According to DFT-r2SCAN, the (100) surface of Ag3Al in Pmmn (6.9 Å film) has an electron work function of 4.62 eV.
According to DFT-r2SCAN, Sn at the Al position (next to 10 Al and 2 Mo) in MoAl5 in C2/c (1 in every 30 substituted) has a cell parameter a of 8.545 Å, a unit-cell edge length b of 4.920 Å, a cell parameter along the c axis of 9.230 Å, an average distance from the dopant site to its 12 nearest neighbors of 2.850 Å and a change in cell volume per atom of 1.491 %.
At the PET-OMat-S (machine-learned potential) level, a (110)-oriented surface of ordered Rb0.5K0.5Cl in P4/mmm (thickness t = 9.8 Å) shows a surface energy γ of 0.10 J/m2.
At the DFT-r2SCAN level, neutral antisite Ga on the Al sublattice in ordered Ga1.5Al0.5O3 in R3 (40-atom supercell, referenced to the pure elements) shows a formation energy E_f of 3.12 eV.